Calculated properties

crystal  space group  case  method  outward shift δz of outer Ge atoms with respect to mid-slab [Å]
Sr2Pt2Ge  Fdd2  (010) surface, ending in half a plane of Ge over Sr  DFT-r2SCAN  -0.23